First-principles data

Compound & System & Method & Remark & O K-edge absorption cross section at the 1st of 2 peaks [Mb] & O K-edge XAS peak cross-section (peak 2 of 2) [Mb] \\
\hline
amorphous InGaZnO4 (cooled at 3 K/ps) & O atom (neighbours Ga at 1.95 Å (which has 4 O), In at 2.16 Å (5 O), In at 2.25 Å (5 O), In at 2.34 Å (6 O)), defect-free, quenched sample 7, 1 eV broadening, energy scale calibrated to ZnO's measured peak & LAK with a full core hole on r2SCAN geometries & not checked against measurements; a learned potential made the glass & 1.54 & 0.62 \\